crystal & symmetry & system & functional & N(E) within ~0.4 eV of E_F [states/eV per atom] \\
\hline
HfRhPb & Pnma & on the lattice of HfRhGe & HSE06 & 0.361 \\
LaY3Ag4O4 & I4mm & - & optPBE-vdW & 0.222 \\